{"compound": "clean monoclinic ZrO2(-111) slab", "system": "Hf atom (in Cl2Hf; bonded to 2 Cl, and to 3 O of the surface) of the adsorbed product of the step HfCl3* → HfCl2* + Cl* (earlier: HfCl4 dissociates at its bond to Cl), adsorbate coverage of 0.75 per nm²", "method": "HSE06 ΔSCF on r²SCAN+rVV10 geometries", "remark": "not checked against measurements; the product may have lower forms; less sure for a transition metal in a compound", "Hf 4f7/2 chemical shift referenced to the hafnium atom bonded to 4 Cl in the free HfCl4 molecule [eV]": -2.31}
{"compound": "β-Si3N4", "space_group": "P63/m", "system": "C on N's site next to P on Si's site, charge -1, spin 1/2, on the N site with 3 Si at a mean 1.74 Å, about Cs symmetry", "method": "r²SCAN on HSE06 geometries", "remark": "this charge is never the stable one", "net unpaired spin on all carbon atoms combined [electrons]": 0.02, "net unpaired spin on all nitrogen atoms combined [electrons]": 0.42, "net unpaired spin on all phosphorus atoms combined [electrons]": 0.40, "net unpaired spin on all silicon atoms combined [electrons]": 0.16}
{"compound": "Cu self-diffusion along the coincidence interface of Cu(111) with N-terminated wurtzite AlN(000-1)", "system": "matched at 13:9 surface cells, rotated by 13.9°, AlN strained by -2.2% and -2.2%", "method": "RPBE", "remark": "the same calculation in r2SCAN missed its lab check; an idealized interface", "Cu vacancy migration energy along [-101] [eV]": 1.29, "Cu vacancy migration energy along [1-21] [eV]": 1.29, "diffusion barrier of the Cu self-interstitial along [-101] [eV]": 0.38, "diffusion barrier of the Cu self-interstitial along [1-21] [eV]": 0.38}
{"compound": "amorphous SiO2 with 2.1 OSiMe3 and 2.1 OH per nm²", "system": "F atom (in F5Mo; bonded to Mo; one of 5 alike) of reacted MoF6 (split into CH3F5Mo (with CH3 from the slab, with no bond to the surface) and F (on Si)), adsorbate coverage of 0.69 per nm²", "method": "r²SCAN ΔSCF on r²SCAN+rVV10 geometries", "remark": "not checked against measurements; one small patch, and a learned potential made the glass; the surface is metastable, as it has a lower form; other products may be lower", "initial-state term of ΔEB(F 1s) relative to F attached to Mo in MoF6 gas [eV]": -1.62}